Computed values

r²SCAN on r²SCAN+rVV10 geometries run on hydroxylated (1̄11) face of monoclinic-phase HfO₂ bearing 2.3 terminal and 2.3 bridging OH groups per square nanometer, C atom (in C6H15HfN2; bonded to 3 H and C; C-C 1.51 Å) of the adsorbed product of the step O-Hf(NEtMe)3* → O-Hf(NEtMe)(NMeCHMe)* + HNEtMe (earlier: Hf(NEtMe)4 binds at O-H and loses NEtMe as HNEtMe), coverage = 0.76/nm2 (remark: the product may have lower forms) finished: Bader charge of C (ground state) = 0.04 e, Bader charge of C (with the core hole, counting its charge) = -1.09 e, adsorbate's gain of Bader electrons with the core hole (which overstates the charge transfer) = 0.18
r²SCAN on r²SCAN+rVV10 geometries run on Ru(0001)-(2×2) with 0.25 ML of O in hcp sites, C atom (in C9H15Pt; bonded to 3 H and Pt; one of 3 alike) of the adsorbed product of the step Pt(MeCp)Me3 → C9H15Pt* + H* (Pt(MeCp)Me3 dissociates at a C-H bond of the ring's methyl), coverage = 0.99/nm2 (remark: the product may have lower forms; a charge-transfer final state, so the main line may lie higher) finished: Bader charge of C (with the core hole, counting its charge) = -1.04 e, adsorbate's gain of Bader electrons with the core hole (which overstates the charge transfer) = 0.65
r2SCAN run on 4H-SiC in P63mc, B on Si's site next to P on Si's site, 4H polytype, charge 0, on the Si site with 4 C at 1.89 to 1.90 Å and the Si site with 4 C at 1.88 to 1.89 Å finished: Bader charge of C (one atom 1.0 Å from the defect's centre) = -2.28 e, Bader charge of C (one atom 2.0 Å from the defect's centre) = -2.60 e, Bader charge of C (mean over 2 atoms 2.4 Å from the defect's centre) = -2.48 e, Bader charge of Si (mean over 3 atoms 2.6 Å from the defect's centre) = 2.71 e, Bader charge of C (mean over 2 atoms 2.9 Å from the defect's centre) = -2.58 e, Bader charge of C (one atom 3.2 Å from the defect's centre) = -2.46 e
r²SCAN on r²SCAN+rVV10 geometries run on gaseous triethylphosphine (PEt3), C atom (bonded to 3 H and C; one of 3 alike), gas phase, single molecule finished: Bader charge of C (ground state) = 0.10 e, Bader charge of C (with the core hole, counting its charge) = -1.08 e
r²SCAN on r²SCAN+rVV10 geometries run on non-crystalline SiO₂ carrying 4.1 OH per nm² of surface, C atom (in C3H10N, which has no bond to the surface; bonded to 3 H and N) of reacted HNEtMe (turned into C3H10N (with H from the slab, with no bond to the surface)), coverage = 0.69/nm2 (remark: one small patch, and a learned potential made the glass; the surface is metastable, as it has a lower form; other products may be lower) finished: Bader charge of C (ground state) = 0.30 e, Bader charge of C (with the core hole, counting its charge) = -0.78 e, adsorbate's gain of Bader electrons with the core hole (which overstates the charge transfer) = 0.07
r²SCAN on r²SCAN+rVV10 geometries run on clean Si-Co-Si trilayer-terminated CoSi₂(111), C atom (bonded to 3 H and O) of intact adsorbed SiMe3(OMe), coverage = 0.91/nm2 finished: Bader charge of C (ground state) = 0.38 e, Bader charge of C (with the core hole, counting its charge) = -0.67 e, adsorbate's gain of Bader electrons with the core hole (which overstates the charge transfer) = 0.40
r²SCAN on r²SCAN+rVV10 geometries run on OH-terminated anatase TiO₂(001) (4.7 terminal OH nm⁻²), C atom (in C9H21O3Ti; bonded to H, O and 2 C; one of 3 alike) of the adsorbed product of the step O-H* + Ti(OiPr)4 → O-Ti(OiPr)3* + iPrOH, coverage = 0.78/nm2 (remark: the real surface's full reconstruction is left out; the product may have lower forms) finished: Bader charge of C (ground state) = 0.49 e, Bader charge of C (with the core hole, counting its charge) = -0.56 e, adsorbate's gain of Bader electrons with the core hole (which overstates the charge transfer) = 0.12, range of the initial-state C 1s shifts over the like atoms (highest less lowest) = 0.23 eV
r²SCAN on r²SCAN+rVV10 geometries run on Si0.5Ge0.5(100)-(2×1), with one H on each dimer atom, C atom (in C5H3F6O2; bonded to H, O and 2 C) of reacted hexafluoroacetylacetone (enol) (turned into C5H3F6O2 (with H from the slab, on Si)), coverage 0.82 per nm² (remark: one random arrangement of the alloy; other products may be lower) finished: Bader charge of C (ground state) = 0.52 e, Bader charge of C (with the core hole, counting its charge) = -0.53 e, adsorbate's gain of Bader electrons with the core hole (which overstates the charge transfer) = 0.17
r²SCAN on r²SCAN+rVV10 geometries run on hydroxylated α-Al2O3(0001), with 15.3 bridging OH per nm², C atom (in C10H24MoN3; bonded to 3 H and N; one of 2 alike) of the adsorbed product of the step O-H* + Mo(NtBu)2(NMe2)2 → O-Mo(NtBu)2(NMe2)* + HNMe2, coverage 0.73 per nm² (remark: the product may have lower forms) finished: Bader charge of C (ground state) = 0.31 e, Bader charge of C (with the core hole, counting its charge) = -0.77 e, adsorbate's gain of Bader electrons with the core hole (which overstates the charge transfer) = 0.13
r²SCAN on r²SCAN+rVV10 geometries run on TiN(111), with a full layer of O in the places of the next N, and H on one O in three, C atom (in C6H18HfN3; bonded to 3 H and N; one of 6 alike) of the adsorbed product of the step O-H* + Hf(NMe2)4 → O-Hf(NMe2)3* + HNMe2, coverage 1.08 per nm² (remark: an idealized termination; the product may have lower forms) finished: Bader charge of C (ground state) = 0.35 e, range of the initial-state C 1s shifts over the like atoms (highest less lowest) = 0.07 eV
r²SCAN on r²SCAN+rVV10 geometries run on bare Cu(111) slab, C atom (in C8H8O2Ru; bonded to 2 H and 2 C; one of 2 alike) of reacted tricarbonyl(1,3-cyclohexadiene)ruthenium (split into C8H8O2Ru (on Cu) and CO (on Cu)), coverage = 1.14/nm2 (remark: other products may be lower; the hole is probably overscreened in this small cell; a charge-transfer final state, so the main line may lie higher) finished: Bader charge of C (with the core hole, counting its charge) = -1.07 e, adsorbate's gain of Bader electrons with the core hole (which overstates the charge transfer) = 0.77
r²SCAN on r²SCAN+rVV10 geometries run on bare RuAl(110), C atom (in C10H9Ru; bonded to H and 2 C, and to 2 Ru of the surface) of reacted RuCp2 (split into C10H9Ru (on Al and Ru) and H (on Ru)), coverage 1.00 per nm² (remark: other products may be lower) finished: Bader charge of C (ground state) = -0.28 e, Bader charge of C (with the core hole, counting its charge) = -1.10 e, adsorbate's gain of Bader electrons with the core hole (which overstates the charge transfer) = 0.91
r²SCAN on r²SCAN+rVV10 geometries run on β-Si₃N₄ (0001) surface without adsorbates, C atom (in C4H11NSi; bonded to 3 H and N; C-N 1.50 Å) of reacted SiMe3(NMe2) (split into C4H11NSi (on N and Si), H (on N) and CH3 (on Si)), coverage = 0.67/nm2 (remark: the surface is metastable, as it has a lower form; other products may be lower) finished: Bader charge of C (ground state) = 0.27 e, Bader charge of C (with the core hole, counting its charge) = -0.81 e, adsorbate's gain of Bader electrons with the core hole (which overstates the charge transfer) = 0.18
r²SCAN on r²SCAN+rVV10 geometries run on gaseous tetrakis(tert-butoxo)zirconium (Zr(OtBu)4), C atom (bonded to O and 3 C; one of 4 alike), gas phase, single molecule finished: Bader charge of C (ground state) = 0.61 e, Bader charge of C (with the core hole, counting its charge) = -0.51 e
r²SCAN on r²SCAN+rVV10 geometries run on (0001) face of wurtzite-structure ZnO after hydroxylation, carrying 5.6 OH bridges per nm², C atom (in CH4InO; bonded to 3 H and In) of the adsorbed product of the step O-InMe2* + H2O → O-InMe(OH)* + CH4 (earlier: InMe3 binds at O-H and loses Me as CH4), coverage = 0.92/nm2 (remark: the slab has an unscreened polarization field; the product may have lower forms) finished: Bader charge of C (ground state) = -0.37 e, Bader charge of C (with the core hole, counting its charge) = -1.20 e, adsorbate's gain of Bader electrons with the core hole (which overstates the charge transfer) = 0.28
r²SCAN on r²SCAN+rVV10 geometries run on Si(100)-(2×1) with one OH and one H coadsorbed on each dimer in a non-alternating arrangement along the row, C atom (bonded to 3 H and N; one of 8 alike) of intact adsorbed Zr(NMe2)4, coverage = 0.85/nm2 (remark: at best metastable, as a reacted form is lower) finished: Bader charge of C (ground state) = 0.51 e, Bader charge of C (with the core hole, counting its charge) = -0.78 e, adsorbate's gain of Bader electrons with the core hole (which overstates the charge transfer) = 0.09, range of the initial-state C 1s shifts over the like atoms (highest less lowest) = 0.29 eV